Simulation summary

compound	space group	method	result
yttrium trifluoride	P63/mmc, No. 194	DFT-r2SCAN	Bader volume averaged over Y sites 11.5 Å³; Bader volume averaged over F sites 11.5 Å³
LaCo2Zn	R-3m, No. 166	DFT-r2SCAN	Bader volume averaged over La sites 25.5 Å³; Bader volume averaged over Co sites 17.0 Å³; Bader volume averaged over Zn sites 17.2 Å³